Computed values

* CsIrO4 (cesium iridium oxide) in Pnma, no. 62: DFT (r2SCAN) crystallographic density Dx 5.35 g/cc, formation energy ΔEcp relative to the most competing phases 14 meV atom⁻¹, atomisation energy per atom 4.20 eV per atom
* CuBr2 in C2/c: rev-vdW-DF2 crystallographic density Dx 4.30 g/cc, formation energy ΔEcp relative to the most competing phases 86 meV atom⁻¹ [expt.: CuBr2 (phase not stated): density 4.71 g/cm³ (monoclinic crystals)]
* GdVB4 (gadolinium vanadium boride) in P6/mmm, no. 191: DFT (r2SCAN) crystallographic density Dx 7.11 g/cc, atomisation energy per atom 6.24 eV per atom, electronic DOS g(EF) 0.21 per eV per atom
* LuYRh4B4 in F222: DFT (r2SCAN) crystallographic density Dx 8.47 g/cc, formation energy ΔEcp relative to the most competing phases 61 meV atom⁻¹, atomisation energy per atom 6.23 eV per atom, electronic DOS g(EF) 0.37 per eV per atom
* V4Ni2N (vanadium nickel nitride) in Fd-3m, no. 227: DFT (r2SCAN) crystallographic density Dx 7.13 g/cc, formation energy ΔEcp relative to the most competing phases -31 meV atom⁻¹, atomisation energy per atom 5.30 eV per atom
* intermetallic LuPtSn in F-43m, no. 216: DFT (r2SCAN) crystallographic density Dx 11.69 g/cc, atomisation energy per atom 5.54 eV per atom, electronic DOS g(EF) 0.82 per eV per atom
* ClF3Ti in C2/m, no. 12: r2SCAN+rVV10 crystallographic density Dx 2.83 g/cc, formation energy ΔEcp relative to the most competing phases 9 meV atom⁻¹, atomisation energy per atom 4.99 eV per atom
* AgCrF5 (silver chromium fluoride) in C2/c, no. 15: DFT (r2SCAN) crystallographic density Dx 4.57 g/cc, formation energy ΔEcp relative to the most competing phases 1 meV atom⁻¹, atomisation energy per atom 3.88 eV per atom
* Ce3Th2O10 in R-3m: DFT (r2SCAN) crystallographic density Dx 8.31 g/cc, formation energy ΔEcp relative to the most competing phases 8 meV atom⁻¹, atomisation energy per atom 7.38 eV per atom
* Rb2FeI4 (rubidium iron iodide) in P2_1, no. 4: r2SCAN+rVV10 crystallographic density Dx 4.12 g/cc, formation energy ΔEcp relative to the most competing phases -1 meV atom⁻¹, atomisation energy per atom 2.90 eV per atom
* La2FeReN6 in Fm-3m: DFT (r2SCAN) crystallographic density Dx 8.59 g/cc, formation energy ΔEcp relative to the most competing phases 186 meV atom⁻¹, atomisation energy per atom 5.54 eV per atom, electronic DOS g(EF) 0.20 per eV per atom
* B2Fe3O7 in P-1, no. 2: r2SCAN+U crystallographic density Dx 3.24 g/cc
* AgAlO8S2 in C2/m, no. 12: DFT (r2SCAN) crystallographic density Dx 3.75 g/cc, formation energy ΔEcp relative to the most competing phases 5 meV atom⁻¹, atomisation energy per atom 4.64 eV per atom
* SmRu2Si2 (samarium ruthenium silicide) in I4/mmm, no. 139: DFT (PBE) crystallographic density Dx 7.91 g/cc, formation energy ΔEcp relative to the most competing phases -150 meV atom⁻¹, electronic DOS g(EF) 0.48 per eV per atom
* Ti2VSb (titanium vanadium antimonide) in Ama2, no. 40: DFT (r2SCAN) crystallographic density Dx 6.58 g/cc, formation energy ΔEcp relative to the most competing phases 52 meV atom⁻¹, atomisation energy per atom 4.50 eV per atom, electronic DOS g(EF) 1.09 per eV per atom
* intermetallic CePdIn in P-62m, no. 189: DFT (PBE) crystallographic density Dx 8.59 g/cc, formation energy ΔEcp relative to the most competing phases -53 meV atom⁻¹, atomisation energy per atom 4.19 eV per atom, electronic DOS g(EF) 1.90 per eV per atom [expt.: density 8.605 g/cm³ (Fe2P type)]